Relaxed structures from a DFT study of CH3CH2OH adsorbed on Mo(110) precovered with 5.3 I per nm²

They can include metastable forms and reference structures, such as a clean host or a free molecule. Learned potentials proposed many of the starting structures, and made any amorphous part.

A slab (C2H6I6Mo64O), relaxed in rev-vdW-DF2 with the first 32 atoms held:
79
Lattice="10.9074 0 0 -3.6358 10.2836 0 0 0 25" pbc="T T F"
Mo 0 0 6
Mo 2.727 0 6
Mo 5.454 0 6
Mo 8.181 0 6
Mo -0.909 2.571 6
Mo 1.818 2.571 6
Mo 4.545 2.571 6
Mo 7.272 2.571 6
Mo -1.818 5.142 6
Mo 0.909 5.142 6
Mo 3.636 5.142 6
Mo 6.363 5.142 6
Mo -2.727 7.713 6
Mo 0 7.713 6
Mo 2.727 7.713 6
Mo 5.454 7.713 6
Mo 0.909 1.285 8.226
Mo 3.636 1.285 8.226
Mo 6.363 1.285 8.226
Mo 9.089 1.285 8.226
Mo 0 3.856 8.226
Mo 2.727 3.856 8.226
Mo 5.454 3.856 8.226
Mo 8.181 3.856 8.226
Mo -0.909 6.427 8.226
Mo 1.818 6.427 8.226
Mo 4.545 6.427 8.226
Mo 7.272 6.427 8.226
Mo -1.818 8.998 8.226
Mo 0.909 8.998 8.226
Mo 3.636 8.998 8.226
Mo 6.363 8.998 8.226
Mo 8.181 0.012 10.434
Mo 4.544 2.558 10.438
Mo -1.817 5.154 10.445
Mo 0.003 7.706 10.437
Mo -0.907 2.573 10.472
Mo 1.818 2.575 10.453
Mo 7.275 2.573 10.476
Mo 0.887 5.143 10.455
Mo 6.358 5.142 10.467
Mo 3.644 5.153 10.461
Mo -2.705 7.713 10.456
Mo 2.73 7.711 10.468
Mo 5.443 7.702 10.456
Mo -3.636 10.28 10.459
Mo -0.911 10.279 10.478
Mo 1.817 10.283 10.484
Mo 7.278 6.385 12.544
Mo 9.103 1.246 12.601
Mo 3.61 1.331 12.598
Mo 2.746 3.817 12.614
Mo -0.072 3.889 12.58
Mo 5.403 3.873 12.589
Mo 1.784 6.476 12.555
Mo -1.733 8.942 12.592
Mo 3.693 8.978 12.582
Mo 6.341 9.036 12.614
Mo 0.908 1.284 12.706
Mo 6.362 1.283 12.69
Mo 8.179 3.804 12.673
Mo -0.914 6.425 12.726
Mo 4.545 6.425 12.736
Mo 0.907 9.045 12.687
I 6.094 5.347 14.937
O -1.141 6.204 14.936
I 3.002 7.523 14.922
I 4.589 0.502 15.041
I 1.268 3.252 14.975
I -3.078 9.623 14.957
I 8.201 2.129 15.062
H -1.316 5.246 15.071
H -0.357 7.836 15.859
C -0.513 6.779 16.114
H 0.469 6.3 16.256
H -2.383 7.085 17.16
C -1.407 6.604 17.322
H -1.571 5.538 17.544
H -0.934 7.063 18.203

A slab (C2H6I6Mo64O), relaxed in rev-vdW-DF2 with the first 32 atoms held:
79
Lattice="10.9074 0 0 -3.6358 10.2836 0 0 0 25" pbc="T T F"
Mo 0 0 6
Mo 2.727 0 6
Mo 5.454 0 6
Mo 8.181 0 6
Mo -0.909 2.571 6
Mo 1.818 2.571 6
Mo 4.545 2.571 6
Mo 7.272 2.571 6
Mo -1.818 5.142 6
Mo 0.909 5.142 6
Mo 3.636 5.142 6
Mo 6.363 5.142 6
Mo -2.727 7.713 6
Mo 0 7.713 6
Mo 2.727 7.713 6
Mo 5.454 7.713 6
Mo 0.909 1.285 8.226
Mo 3.636 1.285 8.226
Mo 6.363 1.285 8.226
Mo 9.089 1.285 8.226
Mo 0 3.856 8.226
Mo 2.727 3.856 8.226
Mo 5.454 3.856 8.226
Mo 8.181 3.856 8.226
Mo -0.909 6.427 8.226
Mo 1.818 6.427 8.226
Mo 4.545 6.427 8.226
Mo 7.272 6.427 8.226
Mo -1.818 8.998 8.226
Mo 0.909 8.998 8.226
Mo 3.636 8.998 8.226
Mo 6.363 8.998 8.226
Mo 8.179 0.011 10.445
Mo -0.896 2.584 10.437
Mo 4.537 2.575 10.424
Mo 3.645 5.142 10.446
Mo 7.268 10.271 10.43
Mo 2.741 0.003 10.46
Mo 1.833 2.564 10.463
Mo 7.27 2.576 10.471
Mo 0.889 5.14 10.467
Mo 6.361 5.135 10.463
Mo 9.079 5.15 10.484
Mo -2.714 7.708 10.489
Mo -0.007 7.701 10.458
Mo 2.721 7.713 10.462
Mo 5.451 7.709 10.476
Mo 1.819 10.282 10.484
Mo 0.897 1.281 12.566
Mo 6.307 1.331 12.572
Mo 9.11 1.28 12.613
Mo 2.781 3.802 12.59
Mo 8.253 3.827 12.615
Mo -0.048 3.889 12.633
Mo 5.414 3.881 12.64
Mo 4.572 6.404 12.601
Mo 1.805 6.475 12.592
Mo -1.817 8.99 12.612
Mo 0.902 9.002 12.633
Mo 6.313 9.026 12.573
Mo 3.641 1.249 12.681
Mo -0.828 6.41 12.741
Mo 7.272 6.422 12.72
Mo 3.637 9 12.726
I 7.711 0.618 14.931
I 1.321 2.851 14.9
I 6.866 4.52 14.97
O -0.658 6.637 14.963
I 3.252 7.059 14.986
I 7.481 8.39 14.965
H -0.256 7.52 15.14
I 0.28 10.098 15.185
H -1.012 4.844 15.854
C -0.479 5.769 16.114
H 0.595 5.537 16.206
H -2.099 6.596 17.299
C -1.019 6.408 17.375
H -0.51 7.361 17.59
H -0.842 5.734 18.227

A slab (C2H6I6Mo64O), relaxed in rev-vdW-DF2 with the first 32 atoms held:
79
Lattice="10.9074 0 0 -3.6358 10.2836 0 0 0 25" pbc="T T F"
Mo 0 0 6
Mo 2.727 0 6
Mo 5.454 0 6
Mo 8.181 0 6
Mo -0.909 2.571 6
Mo 1.818 2.571 6
Mo 4.545 2.571 6
Mo 7.272 2.571 6
Mo -1.818 5.142 6
Mo 0.909 5.142 6
Mo 3.636 5.142 6
Mo 6.363 5.142 6
Mo -2.727 7.713 6
Mo 0 7.713 6
Mo 2.727 7.713 6
Mo 5.454 7.713 6
Mo 0.909 1.285 8.226
Mo 3.636 1.285 8.226
Mo 6.363 1.285 8.226
Mo 9.089 1.285 8.226
Mo 0 3.856 8.226
Mo 2.727 3.856 8.226
Mo 5.454 3.856 8.226
Mo 8.181 3.856 8.226
Mo -0.909 6.427 8.226
Mo 1.818 6.427 8.226
Mo 4.545 6.427 8.226
Mo 7.272 6.427 8.226
Mo -1.818 8.998 8.226
Mo 0.909 8.998 8.226
Mo 3.636 8.998 8.226
Mo 6.363 8.998 8.226
Mo 1.82 2.586 10.439
Mo -0.923 10.274 10.438
Mo 4.556 10.277 10.414
Mo 10.897 0.009 10.471
Mo 4.54 2.571 10.454
Mo 7.268 2.574 10.482
Mo 9.988 2.571 10.469
Mo 0.894 5.139 10.477
Mo 3.651 5.14 10.462
Mo 6.371 5.143 10.469
Mo -1.813 5.151 10.457
Mo -2.709 7.712 10.467
Mo -0.003 7.71 10.464
Mo 2.731 7.709 10.458
Mo 5.45 7.713 10.455
Mo 1.819 10.279 10.47
Mo 6.422 1.237 12.574
Mo 0.916 1.278 12.589
Mo 3.609 1.294 12.602
Mo 0.009 3.858 12.637
Mo 2.719 3.861 12.617
Mo 8.191 3.863 12.642
Mo 4.52 6.445 12.601
Mo 7.306 6.37 12.616
Mo 1.846 6.465 12.599
Mo -1.757 8.958 12.628
Mo 0.851 9.036 12.614
Mo 3.68 8.979 12.634
Mo 6.306 9.061 12.605
Mo 9.081 1.307 12.669
Mo 5.439 3.845 12.713
Mo -0.97 6.458 12.735
I 5.021 1.899 14.925
I 2.243 8.188 14.938
I -3.071 9.915 14.927
I 5.801 5.744 14.969
O -0.717 6.426 14.957
I 8.795 2.689 15.134
I 1.594 3.964 15.173
H 0.022 5.806 15.187
H -2.462 7.129 15.733
C -1.617 6.53 16.091
H 8.921 5.521 16.341
H -0.579 8.199 16.995
C -0.92 7.188 17.263
H -0.052 6.6 17.597
H -1.621 7.268 18.109

A slab (I6Mo64), relaxed in rev-vdW-DF2 with the first 32 atoms held:
70
Lattice="10.9074 0 0 -3.6358 10.2836 0 0 0 25" pbc="T T F"
Mo 0 0 6
Mo 2.727 0 6
Mo 5.454 0 6
Mo 8.181 0 6
Mo -0.909 2.571 6
Mo 1.818 2.571 6
Mo 4.545 2.571 6
Mo 7.272 2.571 6
Mo -1.818 5.142 6
Mo 0.909 5.142 6
Mo 3.636 5.142 6
Mo 6.363 5.142 6
Mo -2.727 7.713 6
Mo 0 7.713 6
Mo 2.727 7.713 6
Mo 5.454 7.713 6
Mo 0.909 1.285 8.226
Mo 3.636 1.285 8.226
Mo 6.363 1.285 8.226
Mo 9.089 1.285 8.226
Mo 0 3.856 8.226
Mo 2.727 3.856 8.226
Mo 5.454 3.856 8.226
Mo 8.181 3.856 8.226
Mo -0.909 6.427 8.226
Mo 1.818 6.427 8.226
Mo 4.545 6.427 8.226
Mo 7.272 6.427 8.226
Mo -1.818 8.998 8.226
Mo 0.909 8.998 8.226
Mo 3.636 8.998 8.226
Mo 6.363 8.998 8.226
Mo 8.178 0.016 10.438
Mo 4.548 2.556 10.438
Mo 0.903 5.127 10.442
Mo -1.816 5.155 10.44
Mo -2.721 7.728 10.443
Mo -0.002 7.699 10.44
Mo -0.906 2.576 10.479
Mo 1.818 2.574 10.457
Mo 7.277 2.577 10.485
Mo 6.362 5.146 10.469
Mo 3.648 5.152 10.46
Mo 2.727 7.709 10.468
Mo 5.441 7.703 10.46
Mo -0.912 10.278 10.479
Mo 1.813 10.278 10.485
Mo 7.272 10.281 10.458
Mo 9.108 1.245 12.595
Mo 3.618 1.327 12.594
Mo 2.753 3.816 12.613
Mo -0.082 3.924 12.603
Mo 5.402 3.877 12.588
Mo -0.909 6.427 12.611
Mo 7.304 6.401 12.559
Mo 1.785 6.453 12.558
Mo -1.735 8.929 12.604
Mo 3.688 8.979 12.587
Mo 6.337 9.039 12.614
Mo 0.908 1.286 12.718
Mo 6.363 1.286 12.711
Mo 8.198 3.828 12.704
Mo 4.545 6.428 12.738
Mo 0.892 9.026 12.706
I 1.263 3.23 14.947
I 6.129 5.352 14.92
I 2.957 7.505 14.918
I -3.081 9.622 14.947
I 4.576 0.486 15.031
I 8.149 2.088 15.031
